Simulation summary

| crystal | symmetry | system | functional | result |
|---|---|---|---|---|
| TlPt2Se3 | P-3m1 | point defect V_{Se} | DD-RSH-CAM | acceptor level (0/-) above Ev 0.65 eV; acceptor level (0/-) below Ec 0.27 eV; double acceptor level (-/2-) above Ev 0.86 eV; double acceptor level (-/2-) below Ec 0.06 eV |
| AgAuSn6 | R-3 | - | DFT (r2SCAN) | Au-site Vzz 14.3 ×10²¹ V/m²; electric field gradient asymmetry η at the gold nucleus 0.01; magnitude of the Au quadrupole coupling constant 190 MHz; highest zero-field quadrupole resonance frequency of the Au nuclei 94.8 MHz |
| CuNb2Se4S2 | C2/m | - | r²SCAN+rVV10 | Cu-site Vzz -0.60 ×10²¹ V/m²; electric field gradient asymmetry η at the copper nucleus 0.19; magnitude of the Cu quadrupole coupling constant 3.19 MHz; highest zero-field quadrupole resonance frequency of the Cu nuclei 1.61 MHz; Nb-site Vzz 5.31 ×10²¹ V/m²; electric field gradient asymmetry η at the niobium nucleus 0.54 |
| Ba2Bi2O5 | P21/c | Cl on O's site, site 2a at 0 0 0, in the growth that favours it most | r²SCAN with HSE06 band edges | defect formation energy ΔHD,q (q = +1, EF = EV) -0.38 eV |
| LiSr3TcO6 | R-3c | - | r²SCAN shifted to the HSE06 gap | 589 nm absorption coefficient due to k-conserving transitions 17 per μm |
| C5H5N2NaO4 | P-1 | - | r²SCAN+rVV10 shifted to the HSE06 gap | limiting efficiency of a 0.5-micrometre-thick solar cell based on the direct absorption spectrum 2.2 % |
| La2FeIr3P4 | P-4m2 | - | r²SCAN + spin-orbit coupling | m_orb(Fe) for M ∥ c 0.031 μ_B |
| Ba2AuAl2 | C2/c | 197Au Mössbauer spectroscopy | DFT (r2SCAN) | quadrupole splitting ΔEQ of Au 2.55 mm/s; Au-site Vzz 21.4 ×10²¹ V/m²; electric field gradient asymmetry η at the gold nucleus 0.88 |
| Fe2AlB2 | P4/mbm | - | DFT (r2SCAN) | minimum principal-axis bare plasma energy ħω_p,min 2.30 eV; lowest bulk plasmon energy 23.82 eV; spectral extent of optical hyperbolicity 0.00 eV |
| Rh2IrZn8 | Immm | - | DFT (r2SCAN) | Ir-site Vzz 11.6 ×10²¹ V/m²; electric field gradient asymmetry η at the iridium nucleus 0.21; magnitude of the Ir quadrupole coupling constant 228 MHz; highest zero-field quadrupole resonance frequency of the Ir nuclei 115 MHz |
| Ra2AcOsO6 | Fm-3m | - | r²SCAN + spin-orbit coupling | magnetic anisotropy constant K 0.68 MJ/m³; anisotropy energy E_ani 0.72 meV per magnetic atom |
| cubic PbSe(100) covered by orthorhombic TlAgTe(101) | - | - | r²SCAN+rVV10 with HSE06 band edges | conduction-band edge of TlAgTe above that of PbSe 0.67 eV |